Calculated properties

* ZrOSe in P4/nmm: DD-r2SCANH with spin-orbit coupling excess of the least direct gap over the band gap by DD-r2SCANH 0.00 eV
* Cs₂SnBiAs in C2/m: DD-r2SCANH with spin-orbit coupling excess of the least direct gap over the band gap by DD-r2SCANH 0.03 eV
* Ca₅P₃H in P6₃/mcm: DD-r2SCANH excess of the least direct gap over the band gap by DD-r2SCANH 0.12 eV
* zinc platinocyanide in P-42m: DD-r2SCANH with spin-orbit coupling excess of the least direct gap over the band gap by DD-r2SCANH 0.06 eV
* HgSeO₂F in P-1: DD-r2SCANH with spin-orbit coupling excess of the least direct gap over the band gap by DD-r2SCANH 0.06 eV
* barium calcium carbonate in R-3: DD-r2SCANH with spin-orbit coupling excess of the least direct gap over the band gap by DD-r2SCANH 0.00 eV
* Rb₂Zn₃SiP₄ in C222: DD-r2SCANH with spin-orbit coupling excess of the least direct gap over the band gap by DD-r2SCANH 0.02 eV
* KBaTaO4 in I4mm: DD-r2SCANH with spin-orbit coupling excess of the least direct gap over the band gap by DD-r2SCANH 0.26 eV
* AcBO₃ in P2₁/m: DD-r2SCANH with spin-orbit coupling excess of the least direct gap over the band gap by DD-r2SCANH 0.30 eV
* LiY₃SiSe₇ in P6₃: DD-r2SCANH with spin-orbit coupling excess of the least direct gap over the band gap by DD-r2SCANH 0.15 eV
* CsCuC4O4 in Cm: DD-r2SCANH with spin-orbit coupling excess of the least direct gap over the band gap by DD-r2SCANH 0.21 eV
* Bi₄Re₂O₁₃ in P2₁: DD-r2SCANH with spin-orbit coupling excess of the least direct gap over the band gap by DD-r2SCANH 0.02 eV
* NaLi2Cu3Te3 in Imm2: DD-r2SCANH with spin-orbit coupling excess of the least direct gap over the band gap by DD-r2SCANH 0.00 eV
* K₂AgNbO₄ in Amm2: DD-r2SCANH with spin-orbit coupling excess of the least direct gap over the band gap by DD-r2SCANH 0.37 eV
* NaLi3Zn2Cl8 in P21/m: DD-r2SCANH with spin-orbit coupling excess of the least direct gap over the band gap by DD-r2SCANH 0.00 eV
* Mg3WO6 in R3: DD-r2SCANH with spin-orbit coupling excess of the least direct gap over the band gap by DD-r2SCANH 0.14 eV